Computed values

formula & space group & method & result \\
\hline
rhombohedral hafnium gallium sulfide (HfGaS$_2$) & R$\bar{3}$m, #166 & optB88-vdW & DOS within ~0.2 eV of E$_F$ 0.475 states/eV per atom; Fermi velocity averaged over the Fermi surface 5.283 10⁵ m/s; elastic stiffness constant C$_{11}$ 96.78 GPa; elastic stiffness constant C$_{12}$ 27.17 GPa; elastic stiffness constant C$_{13}$ 7.28 GPa; elastic stiffness constant C$_{33}$ 78.84 GPa \\
monoclinic ordered Hf$_{0.5}$Ti$_{0.5}$S$_{1.5}$Se$_{0.5}$ & Pm, #6 & r²SCAN+D3(BJ) & average volume per atom 21.4 A^3/atom \\